tetragonal HfTiCN (space group I4_1md) was studied in r²SCAN, where its phonon-induced electrical resistivity parallel to the basal plane at 300 K equals 16.78 μΩ-cm, its phonon-limited resistivity along the c axis at 300 K equals 26.20 μΩ-cm, its electron-phonon coupling constant λ equals 0.472 and its 300 K electron mean free path equals 6.232 nm.
Within LDA, monoclinic Rb3Tl2InO6 (space group C2/m) is found to have a conduction-band effective mass of 0.26 m0.
Within PET-OMAD-S (machine-learned potential), monoclinic ScYAl2N4 (space group P2/m) is found to have a ΔH_f of -1.5 eV per atom.
tetragonal TiHf2CN2 (space group I4mm) was studied in PET-OMAD-S (machine-learned potential), where its volume equals 11 Å³ per atom.
Within MACE-MPA-0 (machine-learned potential), MgNi2Al (space group P4/mmm) (+0.75% uniaxial strain along [110]) is found to have a strain energy per atom of 0.297 meV per atom and a uniaxial stress σ (positive in tension) of 0.978 GPa.
tetragonal KAgSO4 (space group I-4) was studied in HSE, where its ΔH_f equals -1.5 eV per atom.
Within WC, hexagonal AuCd5 (space group P-62m) is found to have a density of electronic states g(E) within roughly 0.2 eV on either side of the Fermi level of 0.210 states/eV per atom.
rhombohedral CsRb2LuI6 (space group R3) was studied in GGA-PBEsol, where its isotropic shear modulus μ (Hill approximation) equals 2.84 GPa, its E_VRH equals 7.75 GPa, its elastic constant C11 equals 15.79 GPa, its elastic constant C12 equals 10.71 GPa and its elastic constant C13 equals 7.88 GPa.
Within r²SCANh+SOC, monoclinic In2SnI4 (space group C2/m) (1 GPa) is found to have a computed min. direct gap of 1.291 eV.
BeCdSn2Sb3As (space group Cm) was studied in MACE-MPA-0 (machine-learned potential), where its bulk elastic modulus equals 48 GPa.
IrPt3Sn8 (space group Pm-3m) was studied in HSE, where its computed electronic band gap equals 0.0 eV.
tetragonal SrSiAs2 (space group I-42d) was studied in GGA-PBEsol, where its bulk elastic modulus equals 49 GPa.
Ta2Nb2CN (space group P3m1) (+1% biaxial strain in the (0001) plane) was studied in r²SCAN, where its density of electronic states g(E) within roughly 0.2 eV on either side of the Fermi level equals 0.382 states/eV per atom, its strain energy per atom equals 3.972 meV per atom and its average in-plane stress (tensile positive) equals 4.502 GPa.
NaLi2Sb (space group R3m) was studied in SG4, where its ΔH_f equals -0.5 eV per atom.
monoclinic calcium metavanadate (space group C2/m) ((001)-plane biaxial strain: -3%) was studied in GGA-PBEsol (remark: doubtful: two programs disagree under PBEsol), where its volume equals 14 Å³ per atom.
orthorhombic LiPr2Se3H (space group Immm) was studied in GGA-PBEsol, where its volume equals 20 Å³ per atom.
orthorhombic hafnium monosilicide (space group Pnma) (constrained to the TiSi lattice) was studied in r²SCAN, where its density of electronic states g(E) within roughly 0.2 eV on either side of the Fermi level equals 0.179 states/eV per atom.
Within SG4, rhombohedral GaAl5N5Sb (space group R3) (remark: without LO-TO splitting) is found to have a highest Γ-point phonon frequency of 689 cm^-1.
Within GGA-PBEsol, orthorhombic MoW2Co (space group Ama2) is found to have a bulk elastic modulus of 291 GPa.
triclinic ordered Mg0.5Zn0.5SiSb1.5P0.5 (space group P1) was studied in N12 (remark: doubtful), where its conduction-band effective mass equals 0.18 m0.
Within r²SCAN, Cr3Ge (space group Pm-3n) (-4.5% biaxial strain in the (111) plane) is found to have a density of electronic states g(E) within roughly 0.2 eV on either side of the Fermi level of 0.703 states/eV per atom, a strain energy per atom of 78.34 meV per atom and an average in-plane stress (tensile positive) of -25.30 GPa.
Within HSE06+BSE, trigonal InSCl (space group P3m1) is found to have a 589 nm refractive index with excitonic contributions included of 2.312.
cubic ordered K0.25Na1.75Se (space group P-43m) was studied in GGA-PBEsol, where its isotropic shear modulus μ (Hill approximation) equals 12.37 GPa, its E_VRH equals 31.62 GPa, its highest Gamma-point phonon wavenumber of the calculated cell equals 207.8 cm^-1, its enthalpy of mixing ΔH_mix from the Fm-3m end members Na2Se and K2Se equals 19.80 meV per atom, its isotropic Poisson ratio (VRH) equals 0.278 and its polycrystalline longitudinal sound velocity equals 3.921 km/s.
orthorhombic ordered KAuSe0.5S0.5 (space group Pmc2_1) was studied in r²SCAN+SOC, where its ΔH_f equals -0.8 eV per atom.